Within PET-OMAD-S (machine-learned potential), zincblende SiC is found to have an energy difference ΔE with respect to the P3m1 phase of -208.9 meV per atom.